A substitutional vanadium impurity at the Nb site in orthorhombic Ti<sub>3</sub>NbGe<sub>8</sub> (C222, orthorhombic) (substitution level 1/4) was studied in BEEF-vdW, where its electronic density of states near the Fermi level (within about 0.4 eV) equals 0.354 states/eV per atom. Ga2NP (Cm) was studied in DFT-HSE06, where its ΔH<sub>f</sub> equals -0.27 eV per atom.